First-principles data

## KCl(100) [Fm-3m] on a Cu₂ZnSiS₄(110) [Pmn2₁] substrate, coincidence cell 2
r2SCAN+rVV10 with HSE06 band edges results
valence offset (film less substrate): -2.65 eV
conduction offset (film less substrate): 1.24 eV

## V₂O₅(001) [P2₁/m] on a Cs₂SnCl₆(111) [Fm-3m] substrate
r2SCAN+rVV10 with HSE06 band edges results
valence offset (film less substrate): -1.70 eV
conduction offset (film less substrate): -2.79 eV

## SnS₂(0001) [P-3m1] on an In₄Sn₃O₁₂(01-1) [P-1] substrate
r2SCAN+rVV10 with HSE06 band edges results
valence offset (film less substrate): 0.454 eV
conduction offset (film less substrate): -0.0432 eV

## SrZrO₃(010) [Pnma] on a BaSrTi₂O₆(110) [I4mm] [perovskite (100)] substrate
r2SCAN+rVV10 with HSE06 band edges results
valence offset (film less substrate): -0.479 eV
conduction offset (film less substrate): 1.52 eV

## KI(100) [Fm-3m] on a BaTe(100) [Fm-3m] substrate
r2SCAN+rVV10 with HSE06 band edges results
valence offset (film less substrate): -1.99 eV
conduction offset (film less substrate): 0.681 eV

## Pm-3m BaZrO3(100) on Fm-3m CaO(100)
r2SCAN+rVV10 with HSE06 band edges results
valence offset (film less substrate): -0.390 eV
conduction offset (film less substrate): -1.02 eV

## CaS(100) [Fm-3m] on a Si(100) [Fd-3m] substrate
r2SCAN+rVV10 with HSE06 band edges results
valence offset (film less substrate): -1.85 eV
conduction offset (film less substrate): 0.433 eV

## R-3m KYS2(10-14) on R-3m KDyS2(10-14)
r2SCAN+rVV10 with HSE06 band edges results
remark: 4f levels left out
valence offset (film less substrate): -0.0654 eV
conduction offset (film less substrate): 0.0248 eV

## BaF₂(111) [Fm-3m] on a ScAl₃N₄(010) [Cm] [wurtzite (11-20)] substrate
r2SCAN+rVV10 with HSE06 band edges results
valence offset (film less substrate): -4.39 eV
conduction offset (film less substrate): -0.596 eV

## SrSnO₃(001) [Pnma] on a GaAs(110) [F-43m] substrate
r2SCAN+rVV10 with HSE06 band edges results
valence offset (film less substrate): -3.58 eV
conduction offset (film less substrate): -1.31 eV

## Fm-3m SrO(100) on P4/nmm BaHfN2(001)
r2SCAN+rVV10 with HSE06 band edges results
valence offset (film less substrate): -2.53 eV
conduction offset (film less substrate): 0.107 eV

## Na₂O(111) [Fm-3m] on a Ca₄P₂O(101) [I4/mmm] substrate
r2SCAN+rVV10 with HSE06 band edges results
valence offset (film less substrate): -2.50 eV
conduction offset (film less substrate): -0.947 eV